Calculated properties

P63/mmc Mg(10-11) on Ibam V6Si5(010), fit 3
functional: r²SCAN+rVV10
interfacial work of separation: 2.20 J/m²
smallest cross-interface atomic separation: 2.63 angstrom
ΔΦ (Mg relative to V6Si5): -0.935 eV

CaNb2O4(010) [Pbcm] on top of HfO2(210) [Pca21]
functional: r²SCAN+rVV10
interfacial work of separation: 2.06 J/m²
smallest cross-interface atomic separation: 2.17 angstrom
interface dipole Δ: -1.97 eV

I41/amd Sn(101) on Pnma HfSi(001), fit 2
functional: r²SCAN+rVV10
interfacial work of separation: 1.82 J/m²
smallest cross-interface atomic separation: 2.67 angstrom
ΔΦ (Sn relative to HfSi): 0.635 eV

WB2(0001) [P63/mmc] on top of TlInSe2(100) [I4/mcm]
functional: r²SCAN+rVV10
remark: this method failed a lab check: work of separation
interfacial work of separation: 2.22 J/m²

P-1 In4Sn3O12(001) on R-3c Al2O3(0001)
functional: r²SCAN+rVV10
interfacial work of separation: 1.86 J/m²
smallest cross-interface atomic separation: 1.77 angstrom
interface dipole Δ: 0.421 eV

TiO2(112) [I41/amd] on top of Cu3TaS4(100) [P-43m]
functional: r²SCAN+rVV10
interfacial work of separation: 0.531 J/m²
smallest cross-interface atomic separation: 1.88 angstrom
interface dipole Δ: 0.0880 eV

R-3m Ba3P2O8(0001) on Pnna BiNbO4(010)
functional: r²SCAN+rVV10
interfacial work of separation: 0.671 J/m²
smallest cross-interface atomic separation: 2.41 angstrom
interface dipole Δ: -1.04 eV

TiRu(111) [Pm-3m] on top of Bi2Se3(0001) [R-3m]
functional: r²SCAN+rVV10
remark: this method failed a lab check: work of separation
interfacial work of separation: 2.13 J/m²

CdSe(110) [F-43m] on top of SrH2(011) [Pnma]
functional: r²SCAN+rVV10
interfacial work of separation: 1.18 J/m²
smallest cross-interface atomic separation: 1.88 angstrom
interface dipole Δ: 1.65 eV

CuAl2(110) [I4/mcm] on top of PtSn(10-10) [P63/mmc]
functional: r²SCAN+rVV10
interfacial work of separation: 1.92 J/m²
smallest cross-interface atomic separation: 2.53 angstrom
ΔΦ (CuAl2 relative to PtSn): -0.153 eV

CoAl(100) [Pm-3m] on top of ThN(100) [Fm-3m], coincidence cell 2
functional: r²SCAN+rVV10
interfacial work of separation: 3.74 J/m²
smallest cross-interface atomic separation: 2.05 angstrom
ΔΦ (CoAl relative to ThN): 1.88 eV

VH2(111) [Fm-3m] on top of LaCu2(0001) [P6/mmm]
functional: r²SCAN+rVV10
interfacial work of separation: 1.84 J/m²
smallest cross-interface atomic separation: 1.74 angstrom
ΔΦ (VH2 relative to LaCu2): 0.244 eV

Mo5Ge3(101) [I4/mcm] on top of MoO2(100) [P21/c], coincidence cell 2
functional: r²SCAN+rVV10
interfacial work of separation: 2.18 J/m²
smallest cross-interface atomic separation: 1.97 angstrom
ΔΦ (Mo5Ge3 relative to MoO2): 0.187 eV

PbI2(0001) [P63mc] [4H polytype] on top of PtS2(0001) [P-3m1]
functional: r²SCAN+rVV10
interfacial work of separation: 0.198 J/m²
smallest cross-interface atomic separation: 3.59 angstrom
interface dipole Δ: -0.0977 eV

Al2O3(01-12) [R-3c] on top of ZnO(10-10) [P63mc]
functional: r²SCAN+rVV10
interfacial work of separation: 1.38 J/m²
smallest cross-interface atomic separation: 1.86 angstrom
interface dipole Δ: -0.503 eV

CdS(11-20) [P63mc] on top of CaCN2(11-20) [R-3m]
functional: r²SCAN+rVV10
interfacial work of separation: 0.643 J/m²
smallest cross-interface atomic separation: 2.24 angstrom
interface dipole Δ: 1.39 eV